compound & case & theory & remark & result \\
\hline
a-InGaZnO$_4$ model prepared by cooling at 270 K/ps & In atom (bonded to 6 O at 2.06 to 2.30 Å), melt-quench model no. 2, without defects & r2SCAN with semicore states & such values missed their lab check, which had only other elements; a learned potential made the glass & quadrupole coupling C_Q of ¹¹⁵In 193 MHz \\
amorphous In-Zn oxide (In:Zn = 1:3) & In atom (bonded to 5 O and 1 H; to 6 O without the defect; 2.42 Å from the defect) at an O vacancy holding two H (charge +2; as one H on metal and a hydroxyl; the missing O was bonded to 1 In and 3 Zn; nearest metals Zn at 1.9 Å, Zn at 1.9 Å, In at 2.4 Å, Zn at 2.5 Å and Zn at 3.0 Å) & HSE06 on r2SCAN geometries & such values missed their lab check, which had only other elements; a learned potential made the glass; the sign means little, as η is near 1 & quadrupole coupling C_Q of ¹¹⁵In -224 MHz \\
indium gallium oxide (amorphous, 3 In per 1 Ga) & In atom (bonded to 6 O; 2.51 Å from the defect) at interstitial H (charge +1; as a hydroxyl; nearest metals In at 2.5 Å, In at 2.7 Å, In at 2.7 Å, In at 2.9 Å and In at 3.2 Å) & LAK on r2SCAN geometries & such values missed their lab check, which had only other elements; a learned potential made the glass & quadrupole coupling C_Q of ¹¹⁵In 146 MHz \\
amorphous In$_2$O$_3$ & In atom (bonded to 5 O; 3.94 Å from the defect) at an O vacancy holding one H (charge +1; as H on metal; the missing O was bonded to 3 In; nearest metals In at 2.2 Å, In at 2.2 Å, In at 2.3 Å, In at 3.8 Å and In at 3.8 Å) & LAK on r2SCAN geometries & such values missed their lab check, which had only other elements; a learned potential made the glass & quadrupole coupling C_Q of ¹¹⁵In -211 MHz \\
amorphous In-Ga-Zn oxide (In:Ga:Zn = 2:2:1) & In atom (with a share of the trapped electrons; neighbours O at 2.06, 2.14, 2.20 and 2.28 Å; nearest metal In at 2.74 Å; 3.97 Å from the defect) at interstitial H (charge -1; as a hydroxyl; nearest metals In at 2.6 Å, Ga at 2.7 Å, In at 2.8 Å, In at 2.9 Å and In at 2.9 Å) & HSE06 on r2SCAN geometries & such values missed their lab check, which had only other elements; a learned potential made the glass; the structure isn't a minimum in HSE06; metals trap two of the electrons, and in HSE06 such forms are almost never as stable as charge +1; includes a lasting rearrangement of the glass; the sign means little, as η is near 1 & quadrupole coupling C_Q of ¹¹⁵In -118 MHz; field-gradient asymmetry η 0.92 \\
amorphous oxide with a metal composition of In:Ga:Zn = 2:3:1 & In atom (bonded to 5 O; 2.50 Å from the defect) at interstitial H (charge -1; as a hydroxyl; nearest metals Zn at 2.4 Å, In at 2.5 Å, In at 2.5 Å, In at 2.6 Å and In at 2.9 Å) & r²SCAN & such values missed their lab check, which had only other elements; a learned potential made the glass; metals trap two of the electrons, and in HSE06 such forms are almost never as stable as charge +1; includes a lasting rearrangement of the glass & quadrupole coupling C_Q of ¹¹⁵In 118 MHz; field-gradient asymmetry η 0.30 \\
amorphous In-Ga-Zn oxide (In:Ga:Zn = 2:1:1) & In atom (bonded to 6 O and 1 H; to 6 O without the defect; 1.98 Å from the defect) at interstitial H (charge -1; as H on metal; nearest metals Zn at 1.6 Å, In at 2.0 Å, In at 2.4 Å, Zn at 2.8 Å and Ga at 3.7 Å) & HSE06 on r2SCAN geometries & such values missed their lab check, which had only other elements; a learned potential made the glass; usually not the lowest form at this charge; includes a lasting rearrangement of the glass & quadrupole coupling C_Q of ¹¹⁵In 152 MHz \\
amorphous oxide with a metal composition of In:Ga:Zn = 1:3:2 & In atom (bonded to 6 O at 2.05 to 2.46 Å), melt-quench model no. 7, without defects & LAK on r2SCAN geometries & such values missed their lab check, which had only other elements; a learned potential made the glass; the sign means little, as η is near 1 & quadrupole coupling C_Q of ¹¹⁵In 285 MHz \\